First-principles data

(110)-oriented Sb1 Si1 V6 surface [Pm-3, cubic], terminated by a half layer of V, with V beneath by r2SCAN → outer atoms move out from slab middle (V) -0.18 Å
(001)-oriented Ag1 Al1 Se4 Zn2 surface [I-42m, tetragonal], terminated by a half layer of Zn, with 2 Se beneath by r2SCAN → tensile surface stress averaged over directions -0.1 N/m
zincblende InP, Ti diffusing interstitially, 2+ charge state, unpaired electrons: 2 by HSE06 → migration barrier (in all three dimensions) 1.11 eV
Cs2 I6 Te1 [Fm-3m, cubic], H interstitial defect by r2SCAN+rVV10 with HSE06 band edges (remark: further charges may be stable) → emission width at 300 K (hole capture at charge 0) 0.36 eV
Hf1 O4 Zr1 [Pc, monoclinic], Mg–Sc complex (Mg_Hf–Sc_Hf), chemically ordered alloy by HSE06 (remark: the host may rearrange around Mg_Hf–Sc_Hf(0); the host may rearrange around Mg_Hf(+1); a lower state of Mg_Hf(+1) may be missing) → binding energy (positive if they attract) (Mg_Hf(+1) + Sc_Hf(-1) → Mg_Hf–Sc_Hf(0)) 1.10 eV
(100)-oriented B2 Ca2 Ge1 O7 surface [P-421m, tetragonal], O-terminated, with Ca beneath, from the bulk band edges by r2SCAN → electron affinity 1.2 eV
Bi2O2S [I4/mmm], (101) surface, ending in Bi over O, from the bulk band edges by HSE06 → electron affinity 3.2 eV
(100)-oriented I2 Nb1 O1 surface [C2, monoclinic], I-terminated, with I and Nb2O2 beneath, from the bulk band edges by HSE06 → electron affinity 4.2 eV
Be1 N4 Si2 Zn1 [I-4, tetragonal], vacant N site by DD-RSH-CAM (remark: further charges may be stable) → transition level above valence band (+3/+1) 1.16 eV, transition level below conduction band (+3/+1) 4.43 eV, transition level above valence band (+1/0) 4.23 eV, transition level below conduction band (+1/0) 1.37 eV, transition level above valence band (0/-1) 4.95 eV, transition level below conduction band (0/-1) 0.65 eV
Ca3SiO [Pnma], interstitial Si, in the growth that favours it most by r2SCAN with HSE06 band edges → formation energy with Fermi level in mid gap 2.02 eV
(010)-oriented Co1 Nd2 O14 S2 Te2 surface [P-1, triclinic], O-terminated, with O and O beneath by r2SCAN+U → outer atoms move out from slab middle (O) -0.12 Å
delta-Sb2Te, La as a dilute alloying solute by r2SCAN+rVV10 (remark: it replaces Sb) → heat of solution at saturation 1.00 eV, change of volume 12.1 Å³ per solute atom